Computed values

## cubic Pb3SnTe4 in Pm-3m, cubic
MACE-MPA-0 (machine-learned potential) results
bulk modulus B: 38 GPa

## tetragonal CoFeMnPt in P4mm, tetragonal
MACE-MPA-0 (machine-learned potential) results
bulk modulus B: 183 GPa

## Sn2Ge3SiN8 in C2/m
MACE-MPA-0 (machine-learned potential) results
bulk modulus B: 191 GPa

## rock-salt CHf in Fm-3m, cubic
DFT-PBE results
bulk modulus B: 240 GPa
experimental value: bulk modulus = 241 GPa (298 K)

## rhombohedral CN4Nb5 in R-3m, rhombohedral
PET-MAD-S 1.6 (machine-learned potential) results
bulk modulus B: 272 GPa

## monoclinic Ge2NiPd in P21/m, monoclinic
SevenNet-l3i5 (machine-learned potential) results
bulk modulus B: 121 GPa

## rhombohedral ordered HgS0.8Se0.2 in R3m, rhombohedral
Stillinger-Weber (force field) results
bulk modulus B: 65 GPa

## rhombohedral O6SiSnZn2 in R3, rhombohedral
MACE-MPA-0 (machine-learned potential) results
bulk modulus B: 203 GPa